crystal & space group & case & theory & density of states within about 0.4 eV of the Fermi level [states/eV per atom] \\
\hline
trigonal HfTi₂C₃ & P3̄m1 & zirconium at the hafnium position, 1/4 substitution & DFT-PBE & 0.159 \\